Task: estimate the DFT-r2SCAN result for a Hg dopant on a Ti site in rutile (titania) (net spin 1 μB at charge +1 and 0 μB at charge 0) (remark: one charge is never the lowest (negative U); depends on the cell's size; such values missed their lab check).
Answer: energy of the effective phonon mode at charge +1, 1D configuration coordinate for the +1/0 transition 33 meV, lattice relaxation energy in charge state 0, starting from the relaxed structure of charge state +1 0.78 eV, HR factor, q = 0, starting at the q = +1 geometry 18, energy of the effective phonon mode at charge 0, 1D configuration coordinate for the +1/0 transition 34 meV and free-to-bound emission linewidth at 0 K (electron capture in charge state +1) 0.48 eV

Q: What does r2SCAN+rVV10 give for a parallel bilayer of GaSe-type InS with its upper layer shifted 5/12 of the cell's long diagonal from AbbA AbbA stacking (sites lettered from the bottom, anions in capitals, AbbA BccB is at 1/3) (remark: not checked against measurements)?
A: The relative energy with respect to AbbA BccB stacking is 10.98 meV per unit cell, the perpendicular distance between facing atomic planes of neighbouring layers is 3.087 Å and the change in electrostatic potential from the bottom vacuum to the top vacuum is 11.8 mV.

Q: What does DFT-r2SCAN give for S at a vacancy trap on the C sublattice of molybdenum hemicarbide in Pbcn, no. 60 (S next to 6 Mo) (remark: rough, from a coarse k-mesh)?
A: The trace of the relaxation volume tensor is 10.1 Å³.

Task: estimate the HSE06 on r2SCAN+rVV10 geometries result for a free-standing (001) film of 3 cation layers cut from polar orthorhombic (Pca21) Hf0.5Zr0.5O2 (polar axis c, Hf and Zr in alternate planes, with 1 × (OH⁻ added on the positive face and H⁺ added on the negative face) per 26 Å² cell) (remark: not checked against measurements; the bare film is only metastable).
Answer: ΔE per surface charge pair added by H$_{2}$O uptake, vs. the bare slab (negative if favorable) -3.142 eV

Task: estimate the harmonic transition-state theory on r2SCAN+rVV10//rev-vdW-DF2 result for the reaction Si3H8* → SiH3SiH2* + SiH3* on Si-terminated IrSi(011) (axes b < a < c) precovered with 5.1 F per nm² (1.57 nm² cell) (remark: the same calculation in rev-vdW-DF2 missed its lab check on clean surfaces' barriers; the surface itself rearranges; any barrier to entering the layer is left out; only an estimate, as no saddle converged; further bonds break past the saddle).
Answer: log10 of the reactive uptake coefficient at 300 °C, excluding site blocking by the layer 0.0

Q: What does DFT-r2SCAN give for a Zn atom (bonded to 5 O; to 4 O without the defect; 3.35 Å from the defect) at interstitial H (charge -1; as H on metal; nearest metals Zn at 1.6 Å, Zn at 1.9 Å, In at 2.2 Å, Zn at 3.0 Å and Zn at 3.1 Å) in amorphous In-Zn oxide (In:Zn = 1:3) (remark: such values missed their lab check; a learned potential made the glass; usually not the lowest form at this charge; the sign means little, as η is near 1)?
A: The ⁶⁷Zn C_Q is -10.4 MHz and the EFG tensor asymmetry is 0.91.

Q: What does TASK give for interstitial H near the interface of HfSiO4 on Si(001) (0.6 Å into the Si from interface 1, the upper (001) face of Si against HfSiO4, bonded to 1 O at charge +1, bonded to 2 Hf at charge -1) (remark: one site in one model; shallow levels aren't counted; its depth differs with its charge)?
A: The equilibrium charge state at E$_{F}$ = E$_{VBM}$ of Si is 1 e and the stable defect charge at the n-type limit of the Si gap (E$_{F}$ = E$_{CBM}$) is -1 e.

Task: estimate the harmonic transition-state theory on RPBE//rev-vdW-DF2 result for CH$_{3}$CH$_{2}$I(ads) → CH$_{3}$CHI(ads) + H(ads) on Ru(0001) at a CH$_{3}$ precoverage of 5.9 nm⁻² (1.02 nm² cell) (remark: the barrier may be too high, as the path starts above the reactants' lowest state).
Answer: log10 k$_{f}$(200 °C) in s⁻¹ -2.4, log10 k$_{f}$(300 °C) in s⁻¹ 0.1 and log10 k$_{f}$(400 °C) in s⁻¹ 1.9